Crystal, Space group, Theory, Heat of formation [eV atom⁻¹]
tetragonal GaBaSiF, P4/nmm, DFT-r2SCAN, -1.76